Calculated properties

We ran r²SCAN on tetragonal Mg5RhPd5Pb (I-4m2, no. 119) and found that its V/N is 16.1 A^3/atom. When monoclinic AgZnInTe3 (Cm, no. 8) is calculated with r2SCAN+rVV10, the V/N is 31.6 A^3/atom.